Computed values

| formula | space group | case | method | remark | result |
|---|---|---|---|---|---|
| amorphous In-Zn oxide (In:Zn = 1:2) | - | O atom (bonded to 3 In and 1 Zn; 2.80 Å from the defect) at an O vacancy with two H 4.1 and 4.2 Å away (charge 0; as two H on metals; the missing O was bonded to 4 In; the metals nearest to the vacant site are In at 2.3 Å, In at 2.6 Å, In at 2.6 Å, In at 2.8 Å and Zn at 3.0 Å) | DFT-r2SCAN | not checked against measurements; a learned potential made the glass; with the core hole its sign may differ | initial-state O 1s binding-energy shift (relative to its element's mean in the defect-free film) 0.14 eV; initial-state O 1s binding-energy shift (relative to the same atom without the defect) 0.14 eV |
| hydroxylated monoclinic HfO₂(1̄11) surface carrying 2.3 terminal and 2.3 bridging OH per nm², modified by 6.1 added HF per nm² | - | recoil ejection of H2O from the surface, one trajectory at 0 K in a 1.31 nm² cell, H₂O (no covalent bonds to the surface, O highest) recoiling as a whole along the outward normal with 0.8847 eV | r2SCAN molecular dynamics | may be off, as the trajectory didn't conserve energy well | greatest force pulling the H2O back 0.50 eV/Å; rise of the H2O at the greatest force 0.69 Å; angle of its flight from the normal (as the H2O comes clear) 28 degrees; kinetic energy of its lateral motion (as the H2O comes clear) 0.06 eV; kinetic energy of its rotation and vibration (as the H2O comes clear) 0.02 eV; kinetic energy of the slab (as the H2O comes clear) 0.05 eV |
| stibnite (antimony(III) sulfide) | - | Ge_Sb defect, Wyckoff 4c, CN = 5 (S), d_avg = 2.70 Å, μi = μi(elemental phase) | DFT-HSE06 | not checked against measurements | formation energy with Fermi level in mid gap 0.23 eV; most stable charge with Fermi level in mid gap -1 e; formation energy with Fermi level at valence band top (charge +1) -0.30 eV; formation energy with Fermi level at valence band top (charge -1) 1.15 eV |
| amorphous indium zinc oxide with an atomic In:Zn ratio of 2:1 | - | random atom, free of defects | LAK ΔSCF on r2SCAN geometries | not checked against measurements; a learned potential made the glass | core-level Zn 2p binding-energy shift (relative to its element's mean in the defect-free film, highest of 16 sites) 0.53 eV; scatter (1σ) of the core-level Zn 2p binding-energy shift (over 16 sites) 0.30 eV; core-level Zn 2p binding-energy shift (relative to its element's mean in the defect-free film, mean over the 13 sites where it's bonded to 4 O) -0.02 eV; core-level Zn 2p binding-energy shift (relative to its element's mean in the defect-free film, mean over the 3 sites where it's bonded to 5 O) -0.16 eV |
| gas-phase dissociation YCl3(NCMe) → YCl2(NCMe) + Cl | - | NCMe: acetonitrile | CCSD(T)//ωB97X-D3(BJ) | not checked against measurements | bond dissociation energy at 0 K 5.27 eV |
| oxygen interstitial close to the amorphous HfO₂/amorphous Al₂O₃ interface | - | d = 0.9 Å from interface 2 into a-Al₂O₃, bonding: 2 O (q = +2), 2 Al + 2 Hf (q = -2) | DFT-r2SCAN | one site in one model; one charge is only metastable; the glass itself may hold the carrier; its depth differs with its charge; the same calculation in HSE06 missed its lab check | transition level above valence band of amorphous HfO2 (+2/+1) 0.16 eV |
| a free-standing (001) film of 6 cation layers cut from antipolar orthorhombic (Pbca) ZrO2 | - | indexed on a 10.1 × 5.3 × 5.1 Å cell, bare, doped with 2 Al for Zr and 1 O vacancy per 53 Å² cell, dopants in the outermost cation layer | PBEsol on r2SCAN+rVV10 geometries | not checked against measurements | solution energy (taking up corundum and giving off monoclinic ZrO2) 0.206 eV per Al; change on doping in the vacuum-level step (face near the dopants minus far face) -0.03 eV |
| t-HfO₂:La (P42/nmc) with 6.25% La on the cation sublattice and 1.56% charge-compensating V_O on the O sublattice | - | in-plane cell vectors of the polar phase's (001) plane scaled by -3% biaxial strain, own orientation of lowest energy, one special quasi-random Hf₃₀La₂O₆₃ cell | DFT-PBEsol | the same calculation in r2SCAN+rVV10 missed its lab check; the tetragonal cell is distorted, and is tetragonal only on average | energy relative to the polar Pca21 film 25.5 meV per formula unit |
| near-interfacial oxygen vacancy in the SiO₂/GaN(11̄00) system | - | 3.9 Å from interface 1 in a-SiO₂, coordinated by 2 Si | DFT-HSE06 | one site in one model | net spin moment (charge state 0) 0.00 μB; shortest distance across the vacancy, Si-Si (charge state 0) 2.33 Å |
| sapphire (aluminium oxide) | - | As_O defect, spin magnetic moments of 0 and 1 μB in charge states +3 and +2, respectively, metastable in charge state +2 | HISS | it has rearranged away from the named sites; one charge is never the lowest (negative U); such values missed their lab check | emission width at 0 K (electron capture at charge +3) 0.69 eV; emission width at 0 K (hole capture at charge +2) 0.72 eV |
| monoanion [Ni(C₁₀H₁₃N₂O₈)]⁻ in water solution | - | distorted octahedral, triplet, ligand bound by 2 amine N and 4 carboxyl O, protonated at carboxyl O; ligand, in any protonation state: ethylenediaminetetraacetate | ωB97M-V/SMD//B3LYP-D4 with no outer waters | - | lowest Wiberg bond order from Ni to the ligand's carboxyl O 0.12; highest Wiberg bond order from Ni to the ligand's carboxyl O 0.19; lowest Wiberg bond order from Ni to the ligand's amine N 0.17; highest Wiberg bond order from Ni to the ligand's amine N 0.20 |
| wurtzite gallium(III) nitride | - | Mg_Ga–V_N complex, total spin moment of 0 μB in the +2 charge state and 1 μB in the +1 charge state | HISS | one charge is never the lowest (negative U); this method missed its lab check | transition level above valence band (+2/+1) 1.27 eV; transition level below conduction band (+2/+1) 2.79 eV |
| rhombohedral LaAlO3 | R-3c | Gd on La's site, with the pure elements as reservoirs | rev-vdW-DF2 with HSE06 band edges | a lower state may be missing; the guest's 4f shell is frozen; not checked against measurements | formation energy with Fermi level in mid gap 0.27 eV; most stable charge with Fermi level in mid gap 0.00 e |
| first TS of aqueous OH⁻/N(CH₃)₄⁺-mediated Si-N bond cleavage in the silicon nitride model cluster Si(NH₂)F₂-NHSiH₃ | - | 3 further explicit waters, etchant at 1 mol/L, its parts already together, associative path; at this point: Si-O forms and H transfer | ωB97M-V/SMD//B3LYP-D4 | the vibrations don't confirm a saddle | Si-N Wiberg bond order (bond to the leaving group) 0.82; intrinsic atomic orbital charge on the central Si 1.94 e; intrinsic atomic orbital charge on the leaving N -1.20 e; Si-O Wiberg bond order (forming bond) 0.07 |
| wurtzite AlN | P63mc | Hf on Al's site next to S on N's site, charge +1, spin 1/2, about Cs symmetry, nucleus: S with 3 Al at 2.21 Å and 1 Hf at 2.41 Å, part of the defect, 2.41 Å from the atom with the most spin | DFT-HSE06 | the isotropic part lacks core polarization | principal ³³S hyperfine value (smallest in size) -11.2 MHz; principal ³³S hyperfine value (middle in size) -12.2 MHz; principal ³³S hyperfine value (largest in size) -14.2 MHz |
| Ti-N bond scission of Ti(NH₂)₃-NHTi(NH₂)₃ by HCl in water, as a cluster model of nitrogen-rich Ti nitride | - | direct mechanism with no adduct intermediate, 3 additional explicit waters, preformed etchant complex at 1 mol/L | LC-ωPBE-D3(BJ)/SMD//B3LYP-D4 | this method missed its lab check; the change with temperature is unreliable; the metal has fewer neighbors than in many solids, so may react far more easily than its film; the metal may hold too few waters; ωB97M-V's barriers on metals are below measured ones; forms with a further bridge, which can be much lower, were left out | log10 of the Eyring rate per bond in s⁻¹ (80 °C, 1 mol/L of preassociated etchant) 1.8 |
| OH⁻-induced Si–H bond rupture in Si(SiH₃)₂(OH)-H (a molecular model of silicon) in aqueous media | - | 3 additional explicit H₂O, etchant at 1 mol L⁻¹, associative reaction path | LC-ωPBE-D3(BJ)/SMD//B3LYP-D4 | this method missed its lab check; no saddle was found, so a constrained structure stands in for it | Gibbs energy of the first transition state relative to the separated reactants (Si-O forms, 25 °C) 37.3 kJ/mol; Gibbs energy of the second transition state relative to the separated reactants (Si-H breaks, 25 °C) 46.1 kJ/mol |
| Pd at the Ru(0001)/TiN(111) coincidence interface with Ti-terminated TiN | - | 1 solute per 1.01 nm², 16:13 surface unit cell match, twist angle 13.9°, TiN strain 0.3% and 0.3% | DFT-PBEsol | the same calculation in r2SCAN missed its lab check; an idealized interface, with no sites tried inside the TiN; the conductor would break within itself first | Rice-Wang change in the work of separation per solute atom (negative if embrittling) (solute on the Ru fracture surface) -0.19 eV |
| Si dangling bond back-bonded to two Si and one O near the SiO₂/Si(001) interface | - | 1.2 Å into the Si from interface 1, total charge +1, reaction: Si-H + H in a bond of the channel → bare Si + H2 | HSE06 + transition-state theory with a kT/h prefactor | one path at one site in one model; this method missed its lab check | log10 of the zero-point-corrected reverse rate per second (at 125 °C) 3.2; log10 of the zero-point-corrected reverse rate per second (at 400 °C) 7.4 |
| substitutional V on the Ni site in amorphous Ni₅₅W₄₅ | - | mean value over the sites sampled | RPBE on r2SCAN geometries | not checked against measurements; a learned potential made the glass | substitution energy (against bulk V and bulk Ni) -0.01 eV |
| amorphous Ga-Zn oxide (Ga:Zn = 1:1) | - | O atom (bonded to 3 Ga; 2.56 Å from the defect) at interstitial H (charge -1; as H on metal; nearest metals Zn at 1.7 Å, Ga at 1.8 Å, Zn at 2.6 Å, Ga at 2.7 Å and Zn at 2.7 Å) | DFT-r2SCAN | not checked against measurements; a learned potential made the glass; usually not the lowest form at this charge; without the cell's charged background, about 0.2 eV higher per unit of positive charge; with the core hole its sign may differ | initial-state O 1s binding-energy shift (relative to its element's mean in the defect-free film) 0.26 eV; initial-state O 1s binding-energy shift (relative to the same atom without the defect) -0.31 eV |
| diamond cubic elemental silicon | - | Se_Si–Se_Si complex, charge +1, spin 1/2, about D3d symmetry, nucleus: Se with 3 Si at 2.40 Å, part of the defect, 2.4 Å from the atom with the most spin, mean of 2 alike | DD-PBE0 on HSE06 geometries | probably depends on the cell's size; sensitive to the k-mesh | net spin on the atom (in its Voronoi cell) 0.018 electrons |
| CpNiNO + CH₃OH → Ni(CH₃O)(NO) + CpH (gas phase) | - | - | transition-state theory with Eckart tunneling on ωB97M-V//ωB97X-D3(BJ) | this method missed its lab check on rates; spin-contaminated | log10 of the rate constant in cm³ molecule⁻¹ s⁻¹ (100 °C, high-pressure limit) -28.5; log10 of the rate constant in cm³ molecule⁻¹ s⁻¹ (200 °C, high-pressure limit) -25.2; log10 of the rate constant in cm³ molecule⁻¹ s⁻¹ (300 °C, high-pressure limit) -23.1; log10 of the rate constant in cm³ molecule⁻¹ s⁻¹ (400 °C, high-pressure limit) -21.5 |
| aqueous hydrolysis of the Si–O bond in the Al silicate model cluster SiF₃-OAl(OH)₂(H₂O) with the assistance of H₃PO₄ | - | 3 additional explicit water molecules, 1 M etchant, associative pathway, not the lowest path found | ωB97M-V/SMD//B3LYP-D4 | this method missed its lab check; the metal has fewer neighbors than in many solids, so may react far more easily than its film; the metal may hold too few waters; forms with a further bridge, which can be much lower, were left out | Gibbs energy barrier at 25 °C (largest rise from the reactants or any minimum reached first) 51.6 kJ/mol |
| silicon-rich amorphous SiN:H network in which H makes up 13% of the atoms (Si₅₂N₅₆H₁₆ cell) | - | reaction Si-Si + HCl → Si-Cl + H-Si of one molecule with one Si-Si bond, at one 2.6 Å bond picked for a low product, with the attacked Si bonded to 2 N and 2 Si, and the leaving Si to 1 N and 3 Si at angles of 109°, 112° and 126° to the bond, in the product | r2SCAN+rVV10 | the glass is a bond-switching model; the molecule splits at another bond first | distance from the attacked Si to the leaving Si 3.25 Å; distance from the attacked Si to the molecule's Cl 2.19 Å; distance from the molecule's Cl to the transferred H 2.47 Å; distance from the leaving Si to the transferred H 1.51 Å |
| ZrO₂:Mg (Pca2₁, 6.25% cation-site substitution, 3.12% of O sites vacant for charge balance) | - | uniform switching through the tetragonal structure, (001) film, ε_biax = 0%, one quasirandom Zr₃₀Mg₂O₆₂ cell | HSE06 on r2SCAN+rVV10 geometries | not checked against measurements; the polar phase is strongly distorted; probably an upper bound | switching barrier 15.5 meV per formula unit |
| CoH(PF₃)₄(ad) → Co(PF₃)₄(ad) + H(ad) on Co/Si-terminated CoSi(100) precovered with 12.8 × 10¹⁴ Si atoms/cm² | - | slab cell with a surface area of 1.56 nm² | r2SCAN+rVV10//rev-vdW-DF2 | the same calculation in rev-vdW-DF2 missed its lab check on clean surfaces' barriers; no saddle was found on the path; the slab's lower magnetic state isn't used; the clean surface's cell may differ in width; the clean surface's value is doubtful | energy of the proposed path's top less that on the clean surface, both relative to the gas 0.52 eV |
| monoclinic ZrO2 | P21/c | Mg on Zr's site next to Nb on Zr's site, charge -2, spin 1/2, about C1 symmetry, nucleus: O with 3 Zr at 2.13 to 2.27 Å and 1 Nb at 2.19 Å, 2.19 Å from the atom with the most spin | DD-PBE0 on HSE06 geometries | the sign means little, as η is near 1 | quadrupole coupling eQVzz/h of ¹⁷O 1.02 MHz |
| Ir atom dissolved interstitially in amorphous TiO₂ | - | q = +3, cell-to-cell mean | DFT-r2SCAN | a learned potential made the glass | Bader charge of Ir (at the start of migration) 1.54 e; net spin moment (at the start of migration) 0.0 μB; distance from Ir to its nearest atom (at the start of migration) 1.99 Å; strain energy of the glass (at the start of migration) 3.87 eV |
| antipolar Pbca Hf₀.₅Zr₀.₅O₂ (100) slab in vacuum (6 cation layers) | - | indices based on a 10.0 × 5.2 × 5.1 Å unit cell, alternating Hf/Zr layers, 1 substitution(s) of 2 Cl for one O per 27 Å² on each side | one-shot HSE06 on r2SCAN+rVV10 orbitals and geometries | this method missed its lab check; the k-mesh can miss a band edge | ionisation energy (from the bulk band edge, mean of both faces) 9.75 eV |
| the reaction CH3CCH* → CH2CCH* + H* on Ir(100) | - | - | harmonic transition-state theory on rev-vdW-DF2 | this method missed its lab check on barriers | log10 of the forward rate constant in s⁻¹ (200 °C) 7.1; log10 of the forward rate constant in s⁻¹ (300 °C) 8.1; log10 of the forward rate constant in s⁻¹ (400 °C) 8.8; log10 of the backward rate constant in s⁻¹ (300 °C, per site at unit coverages) 6.3; log10 of the reaction probability per collision from the gas (300 °C) 0.0 |
| H-terminated Ge(100)-(2×1), one H per dimer atom, after substituting Br for 3.1 H per nm² | - | reaction H(surface) + HBr(g) → Br(surface) + H2(g), 1.28 nm² slab cell | HSE06//r2SCAN+rVV10 | r2SCAN+rVV10 missed its lab check on metals | mean reaction energy (from zero up to this coverage) -0.66 eV; mean reaction energy (from 1.6 per nm² up to this coverage) -0.63 eV |